Q: What does r2SCAN give for a Zn atom (neighbours O at 1.91, 1.91, 2.09 and 2.21 Å; nearest metal Ga at 3.12 Å; 2.15 Å from the defect) at an O vacancy (charge +2; the missing O was bonded to 2 In and 1 Zn; nearest metals Zn at 2.2 Å, In at 2.3 Å, In at 2.4 Å, Zn at 2.7 Å and In at 3.0 Å) in non-crystalline In–Ga–Zn oxide with [In]:[Ga]:[Zn] = 3:1:2 (remark: such values missed their lab check; a learned potential made the glass; includes a lasting rearrangement of the glass; the sign means little, as η is near 1)?
A: The ⁶⁷Zn NQCC (C_Q) is 28.0 MHz and the ηQ is 0.89.